Relaxed structures from a DFT study of a free-standing (111) film of 5 cation layers cut from polar orthorhombic (Pca21) HfO2; polar axis c, 1×2 cell, with 3 × (F⁻ added on the positive face and O replaced by F on the negative face) per 90 Å² cell

They can include metastable forms, forms that only their symmetry keeps from distorting, and reference structures, such as a clean host or a free molecule. Many lattices were held, and may come from another functional. Learned potentials proposed many of the starting structures, and made any amorphous part.

A film (6 F, 40 Hf and 77 O atoms), relaxed in r2SCAN+rVV10:
123
Lattice="7.1084 0 0 7.0753 12.638 0 0 0 28.2" pbc="T T F"
F 8.063 3.159 7.01
F 5.653 4.559 7.19
F 4.387 6.608 7.385
O 9.007 11.039 7.372
O 12.317 11.885 7.382
O 8.965 5.736 7.459
O 7.15 8.91 7.523
O 3.753 2.645 7.578
O 7.323 0.668 7.847
Hf 3.597 4.661 8.062
O 10.522 8.846 8.116
Hf 7.143 11.168 8.086
Hf 1.872 1.761 8.341
Hf 8.769 7.7 8.304
Hf 10.75 10.988 8.311
Hf 5.301 1.312 8.396
Hf 7.337 4.62 8.419
Hf 5.446 8.123 8.357
O 3.336 0.371 8.777
O 6.891 6.624 8.79
O 6.37 2.905 9.109
O 9.138 3.703 9.18
O 12.642 10.026 9.184
O 4.61 5.055 9.674
O 9.482 6.603 9.795
O 7.96 11.446 9.856
O 5.589 0.174 10.001
O 7.972 8.606 10.134
O 1.561 1.373 10.309
O 5.154 7.722 10.307
O 4.132 2.314 10.364
O 10.578 10.884 10.433
O 7.314 4.749 10.549
Hf 3.51 0.485 11.031
Hf 7.085 6.813 11.021
Hf 5.395 3.709 11.073
Hf 8.765 10.096 11.248
Hf 8.825 3.317 11.304
Hf 10.715 6.513 11.342
Hf 12.246 9.677 11.281
Hf 7.113 0.199 11.356
O 6.927 2.291 11.812
O 3.204 4.568 11.794
O 10.446 8.611 11.823
O 6.68 10.856 11.871
O 5.56 5.698 12.058
O 9.072 12.03 12.139
O 8.603 6.703 12.318
O 4.977 0.392 12.412
O 6.301 8.312 12.423
O 2.656 1.937 12.523
O 5.14 3.338 13.203
O 8.023 4.075 13.19
O 11.502 10.406 13.189
O 8.655 9.67 13.277
O 7.236 0.301 13.563
O 10.804 6.63 13.568
Hf 6.979 2.416 13.942
Hf 10.498 8.734 13.956
Hf 5.224 5.276 14.116
Hf 8.909 5.661 14.06
Hf 12.431 11.976 14.095
Hf 8.756 11.637 14.188
Hf 3.598 2.186 14.258
Hf 7.101 8.504 14.263
O 6.869 6.441 14.444
O 3.321 0.128 14.551
O 3.362 4.25 14.77
O 6.883 10.568 14.799
O 5.469 1.368 15.013
O 8.982 7.691 15.005
O 1.553 2.213 15.111
O 5.09 8.52 15.092
O 6.331 3.953 15.37
O 9.863 10.269 15.401
O 4.563 5.985 16.123
O 8.074 12.312 16.15
O 8.697 5.36 16.195
O 12.227 11.67 16.217
O 3.669 2.295 16.514
O 7.174 8.59 16.528
Hf 3.421 4.408 16.875
Hf 6.952 10.73 16.889
Hf 1.791 1.342 16.954
Hf 5.293 7.646 16.951
Hf 5.201 0.983 17.118
Hf 8.733 7.307 17.109
Hf 7.112 4.189 17.185
Hf 10.632 10.56 17.207
O 6.893 2.102 17.293
O 10.427 8.424 17.303
O 6.876 6.24 17.723
O 10.409 12.587 17.736
O 8.969 3.371 17.906
O 12.482 9.696 17.901
O 5.133 4.121 18.047
O 8.656 10.415 18.051
O 9.93 5.974 18.3
O 13.452 12.252 18.327
O 1.508 1.029 19.038
O 4.601 1.677 19.076
O 5.101 7.374 19.078
O 8.081 7.983 19.126
O 7.214 4.347 19.544
O 10.753 10.657 19.546
Hf 6.877 6.399 19.815
Hf 3.314 0.203 19.915
Hf 5.264 3.424 19.931
Hf 12.214 9.269 19.913
Hf 8.818 9.744 19.932
Hf 1.614 2.871 19.988
Hf 10.598 6.283 20.116
Hf 14.134 12.617 20.126
O 3.258 4.135 20.238
O 6.773 10.354 20.297
O 6.833 2.044 20.647
O 10.383 8.365 20.648
O 5.266 5.46 20.744
O 8.769 11.732 20.727
F 8.651 6.154 20.986
F 12.212 12.444 20.99
O 2.763 1.674 21.114
F 6.274 7.939 21.19
